{"formula": "Si2GeO6", "sg": "C2", "xc": "PBEsol", "excess enthalpy over a mechanical mixture of P3221 SiO2 and P3221 GeO2 [meV atom⁻¹]": 11.19}